We ran RPBE on Cl diffusion along the Σ5 (210)[001] symmetric tilt grain boundary in fcc Au (remark: the same calculation in r2SCAN missed its lab check; may depend on the cell's width) and found that its migration energy of the Cl–vacancy pair on Au sites along [1-20] is 0.61 eV, its energy barrier for Cl interstitial or interstitialcy migration along [001] is 0.49 eV and its energy barrier for Cl interstitial or interstitialcy migration along [1-20] is 0.46 eV.